Computed values

formula; space group; case; theory; remark; result
CaCs2Se2; Ibam, No. 72; -; HSE; -; calculated direct band gap 3.445 eV
SrCuSF; P4/nmm; -; GGA-PBEsol; without LO-TO splitting; top zone-centre optical mode 327 cm^-1
In4ScN5; I4/m, No. 87; -; GGA-PBEsol; doubtful; static relative permittivity 45
GaCdAsS; R3m, No. 160; -; GGA-PBEsol; -; V/N 24 A^3/atom
Al2In4NAs5; Pm, No. 6; lattice fixed to that of In4Al2NP5; HISS; -; calculated direct band gap 0.199 eV
Al2Sr3As3P; C2, No. 5; -; PET-OMat-S (machine-learned potential); -; frequency of the lowest Γ-point optical mode (negative values denote imaginary frequencies) 55.81 cm^-1
Ru2WGe; P4/mmm, No. 123; -; HSE; -; frequency of the lowest Γ-point optical mode (negative values denote imaginary frequencies) 104.9 cm^-1
HfSiGe2O8; Cmm2; -; HSE; -; calculated direct band gap 4.297 eV